1. monoclinic Hg3Zn2SeTe4 [C2]: evGW0@r2SCAN computed energy gap 0.61 eV